DFT results

- gaseous Sb(SH)⁺, doublet, cation of: (sulfanyl)antimony: ωB97X-D3(BJ) Sb–S interatomic distance 2.276 Å
- gaseous SbS⁻, triplet, anion of: antimony monosulfide: ωB97X-D3(BJ) Sb–S interatomic distance 2.281 Å